Simulation summary

- Cu₆MgOF₁₁ (P1): r2SCAN+U quadrupole coupling size (O) 1.23 MHz, highest NQR line (O) 0.326 MHz